Calculated properties

## CH3N(CH3)NH adsorbed on Pt(111)
rev-vdW-DF2 results
shortest N-Pt distance (adsorbate N, surface Pt): 2.09 Å
intra-adsorbate C–N bond length: 1.49 Å
adsorbate N–N bond length: 1.46 Å